GGA-PBEsol gives Hf5In2B8 (P-6m2) a bulk modulus of 184 GPa. r2SCAN+rVV10 predicts that a (201) slab of BaHgTe2 (Pa-3) has an E_surf of 0.42 J m⁻². r²SCAN gives Pd15B2 (P3) a crystallographic density Dx of 11.12 g cm⁻³, an energy above the convex hull of competing phases of 31 meV/atom, an E_coh of 4.48 eV per atom and a density of states at the Fermi level of 0.75 per eV per atom. r²SCAN predicts that HfC3 (P-3) has a V/N of 10.2 Å³/atom. a hydrogen-like model (on r2SCAN's band mass) predicts that In(Cd) in LiCu3Cd6Ga4S14 (C2) (remark: a hydrogen-like estimate) has a donor transition level of the dopant below the conduction-band minimum of 0.03 eV and a deepest defect transition level, from the nearer of the VBM and CBM of 0.03 eV. HSE gives CaSb2Br2 (R-3m) a theoretical energy gap of 1.96 eV. the study of adsorption in HSE06 (starting from r2SCAN's structures) predicts that the (001) surface of V3S4 (C2/m) has a hybrid-DFT (HSE06) adsorption energy for *N of -0.74 eV. r²SCAN predicts that brownmillerite-type Sr2In2O5 has a theoretical energy gap of 1.47 eV. r²SCAN predicts that Ni4Zn3Te (P4/nmm) (remark: the magnetic order is undecided) has a magnetic moment per atom of 0.00 μB per atom. HSE gives Sr2Bi2O5 (P-3) a theoretical smallest direct band-gap energy Eg,dir of 3.38 eV. r2SCAN+rVV10 predicts that Zr6TaIn3C6Bi2 (Pm) has an E_f of -0.75 eV per atom. HSE predicts that BiTaO4 (C2/c) has a magnetic moment per atom of 0.00 μB per atom.